Relaxed structures from a DFT study of these cases:
- a Ga vacancy with added H near the interface of SiO2 on the polar faces of GaN
- a Ga vacancy near the interface of SiO2 on the polar faces of GaN

They can include metastable forms and reference structures, such as a clean host or a free molecule. Learned potentials proposed many of the starting structures, and made any amorphous part.

A periodic cell (Ga78H7N75O73Si33), relaxed in r2SCAN:
266
Lattice="11.4786 0 0 -0.4415 11.4701 0 0.483 -0.349 25.1699" pbc="T T T"
N 2.293 8.86 0.424
N 8.451 7.214 0.5
N 4.586 11.124 0.591
N 9.372 4.193 0.689
N 6.241 4.893 0.733
N 3.213 5.744 0.704
N 0.107 6.491 0.704
N 5.403 8.023 0.672
N 1.879 0.472 0.838
N 1 3.479 0.839
N 10.7 9.574 0.815
N 7.714 10.366 0.831
N 10.306 1.199 0.897
N 7.189 1.938 0.885
N 4.101 2.734 0.955
Ga 10.244 7.746 1.245
Ga 4.064 9.358 1.205
Ga 3.71 0.894 1.338
Ga 8.006 5.443 1.257
Ga 1.869 7.072 1.251
Ga 7.189 8.56 1.314
Ga 1.019 10.1 1.309
Ga 6.75 0.126 1.372
Ga 8.969 2.443 1.428
Ga 2.753 4.007 1.425
Ga 11.112 4.75 1.353
Ga 4.989 6.215 1.358
Ga 0.555 1.714 1.494
Ga 5.871 3.198 1.514
Ga 9.446 10.9 1.485
N 8.05 5.504 3.244
N 1.884 7.054 3.232
N 10.239 7.784 3.233
N 4.08 9.327 3.204
N 6.743 0.133 3.33
N 3.668 0.901 3.32
N 11.136 4.731 3.311
N 4.976 6.266 3.298
N 7.178 8.546 3.265
N 1.01 10.079 3.271
N 0.574 1.686 3.414
N 8.943 2.446 3.381
N 5.858 3.201 3.427
N 2.756 3.985 3.358
N 9.409 10.854 3.408
Ga 3.204 5.781 3.932
Ga 0.107 6.531 3.894
Ga 8.493 7.269 3.926
Ga 5.402 8.06 3.911
Ga 2.338 8.822 3.916
Ga 10.731 9.547 3.939
Ga 4.536 11.089 3.946
Ga 1.904 0.384 3.957
Ga 10.278 1.177 4.019
Ga 7.181 1.911 4.001
Ga 4.075 2.69 3.993
Ga 0.99 3.484 3.99
Ga 9.364 4.25 3.957
Ga 6.306 5.009 3.968
Ga 7.624 10.324 3.958
N 1.889 0.383 5.912
N 7.166 1.927 5.939
N 4.071 2.702 5.946
N 0.99 3.466 5.923
N 9.361 4.25 5.909
N 6.299 5.01 5.91
N 3.214 5.768 5.872
N 0.11 6.525 5.869
N 8.491 7.279 5.886
N 5.412 8.058 5.882
N 2.337 8.827 5.872
N 10.736 9.557 5.894
N 7.625 10.331 5.907
N 4.542 11.1 5.904
N 10.278 1.165 5.966
Ga 3.649 0.896 6.545
Ga 8.933 2.457 6.533
Ga 11.138 4.733 6.524
Ga 1.894 7.039 6.487
Ga 10.251 7.792 6.533
Ga 9.4 10.818 6.541
Ga 6.751 0.134 6.554
Ga 0.589 1.673 6.558
Ga 5.852 3.231 6.551
Ga 2.745 4.005 6.551
Ga 8.042 5.516 6.589
Ga 4.972 6.284 6.576
Ga 7.167 8.552 6.583
Ga 4.103 9.316 6.579
Ga 1.008 10.079 6.562
N 1.911 7.03 8.419
N 6.773 0.149 8.516
N 3.639 0.918 8.5
N 0.606 1.661 8.517
N 8.924 2.454 8.463
N 5.848 3.225 8.503
N 2.701 3.997 8.496
N 11.132 4.705 8.47
N 4.937 6.113 8.467
N 10.256 7.785 8.492
N 7.33 8.6 8.479
N 4.002 9.428 8.485
N 0.993 10.088 8.543
N 9.441 10.817 8.495
N 8.03 5.502 8.558
Ga 10.268 1.173 9.015
Ga 0.153 6.503 9
Ga 7.173 1.947 9.134
Ga 4.054 2.741 9.062
Ga 9.367 4.218 9.131
Ga 2.332 8.776 9.119
Ga 4.559 11.133 9.105
Ga 1.91 0.387 9.217
Ga 0.967 3.452 9.184
Ga 6.262 5.011 9.248
Ga 3.224 5.78 9.182
Ga 8.471 7.278 9.209
Ga 10.73 9.529 9.205
Ga 7.66 10.323 9.172
H 5.626 7.878 10.371
N 10.238 1.177 10.894
N 3.992 2.749 10.947
N 0.232 6.505 10.864
N 7.133 1.942 11.082
N 9.358 4.198 11.071
N 3.231 5.753 11.112
N 2.376 8.777 11.07
N 7.749 10.355 11.127
N 4.551 11.141 11.093
N 0.901 3.418 11.21
N 8.516 7.257 11.191
N 10.797 9.475 11.247
N 1.935 0.393 11.277
N 6.22 4.942 11.267
N 5.518 8.014 11.388
Ga 4.136 9.324 11.373
Ga 11.107 4.83 11.609
Ga 6.807 0.146 11.706
Ga 3.755 1.031 11.728
Ga 0.441 1.562 11.704
Ga 8.928 2.408 11.67
Ga 5.726 3.103 11.726
Ga 10.36 7.582 11.668
Ga 9.548 10.902 11.681
Ga 2.717 3.983 11.794
Ga 8.021 5.437 11.78
Ga 1.899 6.989 11.787
Ga 7.327 8.618 11.941
Ga 1.108 10.019 11.907
Ga 4.906 6.208 12.017
O 10.64 6.032 13.06
O 10.963 0.321 13.191
O 4.892 2.035 13.206
H 2.731 3.93 13.32
H 1.682 6.937 13.295
O 6.659 -0.174 13.448
O 8.95 1.996 13.436
O 8.19 5.299 13.57
O 7.448 8.942 13.727
O 1.481 9.762 13.654
O 4.807 6.324 13.834
Si 9.613 5.575 14.25
Si 9.833 0.932 14.261
Si 7.088 10.365 14.427
Si 4.969 2.425 14.809
O 8.505 11.138 14.775
O 6.073 3.633 14.869
O 3.183 8.079 14.902
Si 2.397 9.493 14.938
O 10.148 4.249 14.976
O 3.551 10.648 14.961
Si 3.929 6.665 15.147
O 3.521 2.923 15.327
O 9.631 6.829 15.275
O 2.8 5.494 15.351
O 10.597 1.68 15.472
O 5.437 1.202 15.746
O 0.989 3.498 15.695
O 6.106 10.245 15.726
Si 10.901 3.204 15.946
Si 2.499 4.019 15.943
O 7.373 5.845 16.031
Si 4.739 11.083 15.982
Si 6.785 4.315 16.161
O 1.539 9.558 16.295
Si 8.525 6.946 16.437
O 4.782 6.789 16.56
O 7.913 3.298 16.705
O 8.19 8.523 16.656
O 10.503 9.874 16.852
O 5.627 4.441 17.296
O 10.358 3.346 17.483
O 2.644 4.088 17.529
Si 0.498 9.591 17.503
Si 9.025 9.651 17.487
O 4.225 10.808 17.49
O 8.113 10.975 17.68
Si 5.276 5.928 17.866
O 9.123 6.468 17.863
Si 8.824 3.202 18.052
O 0.524 8.167 18.298
O 0.918 10.794 18.524
O 6.609 6.426 18.691
O 8.573 1.818 18.83
Si 2.751 4.859 18.927
O 4.072 5.805 18.932
Si 4.874 -0.175 19.021
Si 8.009 0.315 18.992
O 9.375 9.191 19.008
O 6.418 0.274 19.14
O 8.363 4.362 19.096
Si 8.144 5.971 19.062
O 1.461 5.801 19.188
O 3.989 1.162 19.279
Si 0.996 7.298 19.587
O 2.893 3.658 19.977
O 4.026 10.049 20.003
Si 1.194 -0.141 20.054
O 2.275 8.042 20.234
O 1.641 1.398 20.28
Si 3.12 2.098 20.291
O 8.145 11.073 20.337
Si 9.432 10.102 20.356
O 8.607 6.625 20.455
O 10.693 11.103 20.47
O 11.24 7.131 20.646
Si 2.871 9.375 20.936
O 1.677 10.46 21.05
Si 9.78 7.365 21.295
O 9.491 8.951 21.475
O 3.954 2.189 21.669
O 5.35 0.036 22.32
O 3.245 8.934 22.462
Si 4.833 1.472 22.799
O 9.669 6.754 22.819
O 5.733 8.959 23.388
O 4.916 4.468 23.493
O 11.061 4.586 23.527
O 2.323 5.045 23.546
O 1.119 7.648 23.493
O 6.047 2.236 23.564
O 9.773 2.227 23.606
O 8.361 4.414 23.617
O 6.974 6.563 23.64
O 1.119 1.194 23.718
O 7.786 -0.246 23.789
O 4.276 6.909 23.785
O 8.32 8.638 23.817
Si 2.284 8.704 23.768
Ga 5.599 10.697 23.767
O 9.911 10.655 23.812
O 3.7 1.026 23.943
Ga 0.756 5.899 23.912
Si 8.528 7.053 23.93
O 1.632 10.202 23.862
Si 9.788 3.767 24.033
Ga 6.601 4.005 23.954
Ga 10.854 0.896 24.092
Si 3.773 5.383 24.076
Si 5.734 7.559 24.071
Si 2.307 0.28 24.247
Si 8.444 10.172 24.23
H 7.644 1.559 25.029
H 1.491 3.075 24.985
H 11.129 9.346 24.968
H 4.664 2.411 25.109

A periodic cell (Ga78H7N75O73Si33, charge +3, net moment 1 μB), relaxed in r2SCAN:
266
Lattice="11.4786 0 0 -0.4415 11.4701 0 0.483 -0.349 25.1699" pbc="T T T"
N 2.309 8.857 0.414
N 8.48 7.231 0.526
N 4.595 11.135 0.588
N 9.4 4.207 0.709
N 3.248 5.742 0.724
N 0.136 6.484 0.706
N 5.413 8.039 0.677
N 1.879 0.463 0.84
N 6.289 4.966 0.783
N 10.71 9.574 0.831
N 7.721 10.377 0.844
N 10.311 1.2 0.903
N 7.204 1.963 0.87
N 4.118 2.74 0.909
N 1.02 3.475 0.852
Ga 4.067 9.375 1.208
Ga 3.711 0.903 1.323
Ga 8.069 5.47 1.317
Ga 1.889 7.076 1.253
Ga 10.281 7.748 1.256
Ga 7.207 8.577 1.328
Ga 1.028 10.094 1.319
Ga 6.762 0.148 1.366
Ga 8.986 2.452 1.438
Ga 2.77 4 1.436
Ga 11.145 4.752 1.373
Ga 4.997 6.254 1.409
Ga 0.56 1.713 1.497
Ga 5.886 3.225 1.472
Ga 9.457 10.903 1.494
N 1.903 7.062 3.241
N 10.264 7.79 3.248
N 4.093 9.34 3.213
N 6.755 0.15 3.326
N 3.678 0.917 3.308
N 11.158 4.74 3.332
N 8.078 5.515 3.281
N 4.989 6.28 3.335
N 7.195 8.556 3.282
N 1.025 10.086 3.281
N 0.585 1.693 3.421
N 8.958 2.458 3.392
N 5.872 3.217 3.399
N 2.774 3.99 3.366
N 9.423 10.863 3.419
Ga 3.21 5.785 3.938
Ga 0.128 6.539 3.907
Ga 8.521 7.284 3.937
Ga 5.418 8.079 3.91
Ga 2.346 8.831 3.917
Ga 10.746 9.558 3.947
Ga 4.547 11.113 3.933
Ga 1.917 0.394 3.957
Ga 10.291 1.186 4.026
Ga 7.191 1.928 3.995
Ga 4.096 2.698 3.989
Ga 1.008 3.486 3.997
Ga 9.391 4.253 3.977
Ga 6.327 5.009 3.969
Ga 7.638 10.347 3.954
N 1.901 0.395 5.919
N 7.177 1.934 5.94
N 4.086 2.712 5.95
N 1.004 3.474 5.938
N 9.379 4.258 5.932
N 6.316 5.012 5.919
N 3.221 5.775 5.891
N 0.131 6.534 5.892
N 8.512 7.287 5.901
N 5.424 8.07 5.901
N 2.344 8.839 5.887
N 10.747 9.569 5.909
N 7.635 10.348 5.912
N 4.55 11.118 5.903
N 10.29 1.177 5.977
Ga 3.655 0.911 6.549
Ga 8.943 2.462 6.542
Ga 11.156 4.742 6.535
Ga 4.987 6.284 6.513
Ga 1.908 7.052 6.5
Ga 10.273 7.804 6.539
Ga 7.192 8.566 6.519
Ga 4.102 9.344 6.51
Ga 9.413 10.834 6.544
Ga 6.758 0.147 6.559
Ga 0.598 1.681 6.566
Ga 5.866 3.23 6.555
Ga 2.758 4.004 6.551
Ga 8.059 5.522 6.596
Ga 1.013 10.098 6.57
N 6.768 0.15 8.527
N 3.648 0.909 8.51
N 0.613 1.674 8.531
N 8.926 2.461 8.475
N 5.85 3.236 8.511
N 2.715 4.009 8.513
N 11.149 4.722 8.495
N 4.936 6.062 8.456
N 1.93 7.055 8.453
N 10.266 7.803 8.507
N 7.402 8.627 8.458
N 4.079 9.382 8.487
N 9.441 10.821 8.502
N 8.04 5.512 8.572
N 1.021 10.101 8.561
H 4.789 8.703 8.771
Ga 10.276 1.185 9.028
Ga 0.155 6.524 9.005
Ga 7.177 1.955 9.146
Ga 4.059 2.73 9.068
Ga 9.381 4.219 9.145
Ga 2.325 8.808 9.146
Ga 4.56 11.168 9.145
Ga 1.913 0.408 9.239
Ga 0.971 3.454 9.202
Ga 3.18 5.769 9.191
Ga 8.524 7.261 9.239
Ga 10.747 9.554 9.217
Ga 7.681 10.393 9.206
Ga 6.305 4.975 9.281
N 10.241 1.189 10.905
N 0.239 6.528 10.887
N 3.996 2.762 10.956
N 7.134 1.952 11.094
N 9.368 4.211 11.085
N 3.238 5.768 11.145
N 2.403 8.811 11.095
N 7.748 10.366 11.144
N 4.547 11.155 11.113
N 0.905 3.433 11.242
N 8.518 7.27 11.201
N 1.937 0.415 11.301
N 6.229 4.949 11.278
N 10.795 9.489 11.256
Ga 11.108 4.843 11.643
Ga 4.125 9.385 11.588
Ga 6.811 0.163 11.741
Ga 0.431 1.566 11.745
Ga 8.931 2.418 11.687
Ga 1.91 7.028 11.729
Ga 10.358 7.607 11.708
N 5.486 8.067 11.723
Ga 9.548 10.918 11.707
Ga 3.756 1.051 11.769
Ga 5.733 3.103 11.752
Ga 2.723 3.975 11.789
Ga 8.031 5.448 11.801
Ga 1.087 10.052 11.92
Ga 7.353 8.635 11.975
Ga 4.931 6.197 12.052
O 10.657 6.071 13.081
O 10.957 0.334 13.206
O 4.887 2.019 13.208
H 2.776 3.953 13.326
H 1.709 6.953 13.287
O 8.914 1.974 13.439
O 6.175 11.208 13.451
O 8.204 5.315 13.578
O 1.453 9.713 13.644
O 7.51 8.921 13.761
O 4.833 6.281 13.865
Si 9.811 0.933 14.283
Si 9.622 5.584 14.277
Si 7.083 10.335 14.457
Si 4.959 2.402 14.824
O 3.134 8.02 14.83
O 8.483 11.135 14.777
O 6.058 3.611 14.877
O 10.171 4.236 14.943
Si 2.366 9.454 14.936
O 3.543 10.583 14.935
Si 3.908 6.631 15.153
O 3.502 2.9 15.316
O 2.767 5.455 15.26
O 9.633 6.817 15.314
O 10.566 1.675 15.492
O 5.409 1.158 15.733
O 0.979 3.457 15.7
O 6.086 10.203 15.736
Si 2.478 3.998 15.93
Si 10.885 3.198 15.958
O 7.351 5.837 16.03
Si 4.714 11.039 15.978
Si 6.768 4.306 16.172
O 1.511 9.505 16.283
Si 8.502 6.933 16.46
O 4.717 6.766 16.575
O 7.9 3.292 16.705
O 8.147 8.505 16.655
O 10.463 9.832 16.832
O 5.602 4.436 17.298
O 10.338 3.366 17.484
O 2.642 4.166 17.499
Si 0.452 9.536 17.483
Si 8.987 9.632 17.484
O 4.179 10.763 17.474
O 8.083 10.961 17.667
Si 5.255 5.916 17.887
O 9.097 6.462 17.888
Si 8.807 3.196 18.059
O 0.486 8.11 18.264
O 0.873 10.722 18.516
O 6.589 6.419 18.7
O 8.565 1.804 18.82
Si 2.731 4.883 18.928
Si 4.837 -0.172 18.989
Si 7.971 0.312 18.97
O 4.062 5.81 18.965
O 9.335 9.169 19.005
O 6.374 0.301 19.091
O 8.331 4.347 19.105
Si 8.121 5.955 19.082
O 3.926 1.158 19.213
O 1.447 5.809 19.229
Si 0.962 7.307 19.587
O 2.857 3.646 19.936
Si 1.121 -0.161 20.016
O 4.006 10.09 20.027
O 1.507 1.407 20.121
Si 2.989 2.069 20.176
O 2.218 8.097 20.237
Si 9.363 10.084 20.35
O 8.08 11.058 20.322
O 8.582 6.587 20.493
O 10.639 11.062 20.476
O 11.21 7.163 20.648
Si 2.827 9.421 20.931
O 1.662 10.542 21.054
Si 9.751 7.371 21.294
O 9.4 8.943 21.483
O 3.701 2.057 21.631
O 5.478 0.089 22.285
O 3.219 8.999 22.473
Si 4.655 1.393 22.688
O 9.708 6.786 22.843
O 5.868 2.293 23.361
O 5.693 8.951 23.376
O 11.136 4.532 23.533
O 1.167 7.582 23.47
O 4.986 4.341 23.585
O 8.471 4.493 23.599
O 2.378 4.954 23.573
O 1.101 1.192 23.729
O 9.739 2.224 23.654
O 6.995 6.521 23.68
O 4.357 6.806 23.738
O 7.772 -0.243 23.811
O 8.247 8.625 23.847
Si 2.255 8.703 23.761
O 9.899 10.637 23.82
Ga 5.592 10.69 23.783
O 3.684 0.864 23.902
Ga 0.813 5.851 23.91
O 1.511 10.153 23.89
Ga 6.733 4.488 24.011
Si 8.586 7.063 23.959
Ga 10.835 0.884 24.088
Si 9.846 3.765 24.057
Si 3.81 5.318 24.111
Si 5.74 7.569 24.085
Si 8.433 10.168 24.241
Si 2.245 0.226 24.253
H 7.713 1.584 25.014
H 1.504 3.077 24.997
H 11.141 9.35 24.984
H 4.665 2.432 25.063

A periodic cell (Ga78H7N75O73Si33, charge +1, net moment 1 μB), relaxed in r2SCAN:
266
Lattice="11.4786 0 0 -0.4415 11.4701 0 0.483 -0.349 25.1699" pbc="T T T"
N 2.292 8.856 0.427
N 8.45 7.209 0.505
N 4.584 11.121 0.593
N 9.372 4.189 0.693
N 6.239 4.889 0.738
N 3.212 5.741 0.707
N 0.106 6.487 0.704
N 5.402 8.019 0.677
N 1.876 0.469 0.841
N 0.998 3.476 0.841
N 10.698 9.569 0.817
N 7.713 10.362 0.839
N 10.305 1.197 0.899
N 7.188 1.935 0.888
N 4.099 2.732 0.956
Ga 1.867 7.07 1.244
Ga 10.244 7.742 1.238
Ga 4.061 9.356 1.197
Ga 3.707 0.891 1.329
Ga 11.111 4.747 1.349
Ga 8.005 5.438 1.25
Ga 7.189 8.556 1.307
Ga 1.016 10.098 1.303
Ga 6.749 0.123 1.364
Ga 8.968 2.439 1.426
Ga 2.751 4.003 1.421
Ga 4.987 6.209 1.354
Ga 0.553 1.712 1.49
Ga 5.869 3.192 1.511
Ga 9.447 10.898 1.481
N 8.05 5.499 3.245
N 1.881 7.053 3.234
N 10.24 7.783 3.236
N 4.077 9.326 3.21
N 6.74 0.131 3.331
N 3.663 0.901 3.319
N 11.134 4.73 3.314
N 4.973 6.261 3.304
N 7.179 8.543 3.27
N 1.006 10.079 3.271
N 0.571 1.685 3.416
N 8.94 2.444 3.385
N 5.855 3.195 3.429
N 2.752 3.982 3.359
N 9.408 10.853 3.409
Ga 3.196 5.776 3.92
Ga 0.106 6.528 3.89
Ga 8.498 7.263 3.912
Ga 5.4 8.057 3.885
Ga 2.328 8.821 3.904
Ga 10.729 9.546 3.934
Ga 7.625 10.328 3.943
Ga 4.532 11.095 3.932
Ga 1.9 0.384 3.951
Ga 10.277 1.177 4.014
Ga 7.179 1.907 3.998
Ga 4.07 2.687 3.988
Ga 0.987 3.481 3.986
Ga 9.364 4.245 3.953
Ga 6.308 4.999 3.954
N 1.884 0.383 5.915
N 7.162 1.919 5.944
N 4.066 2.701 5.949
N 0.986 3.465 5.925
N 9.358 4.248 5.913
N 6.299 5.002 5.909
N 3.206 5.766 5.873
N 0.113 6.525 5.875
N 8.495 7.273 5.883
N 5.409 8.057 5.885
N 2.328 8.829 5.875
N 10.731 9.558 5.898
N 7.622 10.334 5.907
N 4.535 11.104 5.905
N 10.274 1.166 5.969
Ga 3.639 0.9 6.544
Ga 8.929 2.454 6.53
Ga 5.848 3.221 6.545
Ga 2.737 3.998 6.545
Ga 11.136 4.733 6.522
Ga 4.969 6.272 6.501
Ga 1.891 7.04 6.489
Ga 10.256 7.791 6.527
Ga 7.176 8.55 6.504
Ga 4.086 9.328 6.501
Ga 9.401 10.822 6.534
Ga 6.744 0.133 6.554
Ga 0.584 1.675 6.555
Ga 8.042 5.511 6.582
Ga 0.999 10.084 6.562
N 4.922 6.054 8.44
N 1.918 7.043 8.429
N 7.388 8.616 8.446
N 6.755 0.138 8.526
N 3.637 0.897 8.506
N 0.601 1.664 8.52
N 8.913 2.451 8.466
N 5.836 3.226 8.505
N 2.702 4.002 8.498
N 11.132 4.711 8.474
N 10.249 7.794 8.493
N 4.064 9.369 8.481
N 9.429 10.811 8.496
N 8.024 5.504 8.562
N 1.008 10.087 8.552
H 4.773 8.688 8.764
Ga 10.265 1.177 9.016
Ga 0.147 6.511 9
Ga 7.163 1.948 9.136
Ga 4.04 2.726 9.065
Ga 9.37 4.213 9.132
Ga 2.307 8.784 9.148
Ga 4.544 11.153 9.139
Ga 1.899 0.395 9.226
Ga 0.96 3.452 9.188
Ga 3.168 5.764 9.2
Ga 8.51 7.252 9.23
Ga 10.737 9.54 9.208
Ga 7.67 10.379 9.195
Ga 6.286 4.969 9.272
N 10.229 1.179 10.895
N 0.229 6.517 10.866
N 3.984 2.755 10.952
N 7.124 1.945 11.087
N 9.351 4.206 11.073
N 3.228 5.765 11.119
N 2.384 8.79 11.087
N 7.737 10.358 11.136
N 4.536 11.141 11.116
N 0.894 3.425 11.216
N 8.504 7.266 11.196
N 1.925 0.403 11.286
N 6.214 4.947 11.274
N 10.789 9.48 11.256
Ga 11.101 4.84 11.614
Ga 4.096 9.366 11.575
Ga 6.799 0.155 11.728
Ga 0.428 1.569 11.717
Ga 8.922 2.414 11.672
Ga 5.717 3.1 11.741
Ga 10.358 7.587 11.688
N 5.473 8.062 11.731
Ga 9.544 10.909 11.695
Ga 3.74 1.047 11.752
Ga 2.708 3.984 11.803
Ga 8.018 5.441 11.795
Ga 1.89 6.997 11.8
Ga 1.091 10.034 11.918
Ga 4.894 6.188 12.044
Ga 7.342 8.63 11.978
O 10.624 6.056 13.056
O 10.959 0.333 13.194
O 4.89 2.037 13.214
H 2.74 3.952 13.328
H 1.679 6.94 13.308
O 8.939 2 13.435
O 6.205 11.256 13.456
O 8.184 5.314 13.579
O 1.519 9.773 13.648
O 7.519 8.953 13.76
O 4.811 6.298 13.865
Si 9.832 0.952 14.271
Si 9.609 5.59 14.261
Si 7.101 10.369 14.457
Si 4.972 2.432 14.824
O 8.502 11.164 14.791
O 6.075 3.64 14.872
O 3.191 8.081 14.895
O 10.16 4.257 14.959
Si 2.408 9.499 14.953
O 3.569 10.645 14.967
Si 3.927 6.67 15.18
O 3.521 2.928 15.333
O 9.633 6.838 15.287
O 2.802 5.498 15.367
O 10.602 1.699 15.471
O 5.449 1.204 15.747
O 0.993 3.51 15.701
O 6.114 10.244 15.745
Si 10.905 3.222 15.951
Si 2.502 4.021 15.964
O 7.374 5.857 16.034
Si 4.747 11.088 16
Si 6.785 4.327 16.168
O 1.54 9.563 16.297
Si 8.526 6.955 16.452
O 4.78 6.807 16.582
O 7.913 3.31 16.709
O 8.194 8.532 16.666
O 10.507 9.879 16.858
O 5.622 4.454 17.296
O 10.356 3.368 17.482
O 2.649 4.089 17.546
Si 0.5 9.594 17.512
Si 9.031 9.657 17.502
O 4.226 10.819 17.501
O 8.118 10.98 17.689
Si 5.276 5.935 17.886
O 9.124 6.473 17.875
Si 8.825 3.211 18.059
O 0.528 8.165 18.296
O 0.922 10.793 18.535
O 6.612 6.431 18.702
O 8.583 1.824 18.83
Si 2.751 4.863 18.945
O 4.073 5.809 18.948
Si 4.88 -0.165 19.035
Si 8.016 0.323 19.001
O 9.385 9.197 19.02
O 6.424 0.286 19.145
O 8.362 4.367 19.105
Si 8.147 5.976 19.075
O 1.462 5.806 19.197
O 3.992 1.17 19.291
Si 0.998 7.305 19.592
O 2.893 3.665 19.995
O 4.035 10.054 20.01
Si 1.198 -0.136 20.064
O 2.275 8.054 20.236
O 1.639 1.406 20.283
Si 3.119 2.103 20.302
O 8.151 11.082 20.346
Si 9.436 10.108 20.369
O 8.609 6.631 20.467
O 10.699 11.105 20.486
O 11.242 7.143 20.652
Si 2.876 9.383 20.94
O 1.689 10.474 21.061
Si 9.783 7.372 21.303
O 9.488 8.956 21.489
O 3.948 2.191 21.683
O 5.358 0.04 22.314
O 3.247 8.938 22.467
Si 4.833 1.47 22.803
O 9.676 6.755 22.827
O 5.733 8.955 23.392
O 4.916 4.466 23.496
O 11.063 4.576 23.531
O 1.119 7.643 23.495
O 6.044 2.232 23.578
O 9.764 2.221 23.613
O 8.362 4.418 23.626
O 2.321 5.037 23.551
O 6.973 6.557 23.645
O 1.118 1.194 23.722
O 7.786 -0.248 23.8
O 4.273 6.907 23.789
O 8.315 8.632 23.829
Si 2.281 8.701 23.766
O 9.912 10.648 23.822
Ga 5.6 10.694 23.759
O 3.704 1.008 23.948
Ga 0.754 5.894 23.906
Si 8.528 7.045 23.931
O 1.621 10.194 23.87
Si 9.787 3.762 24.034
Ga 6.601 4.002 23.951
Ga 10.853 0.892 24.088
Si 3.771 5.379 24.074
Si 5.733 7.555 24.07
Si 2.304 0.274 24.246
Si 8.444 10.167 24.234
H 7.643 1.558 25.031
H 1.488 3.072 24.987
H 11.126 9.342 24.97
H 4.667 2.411 25.11
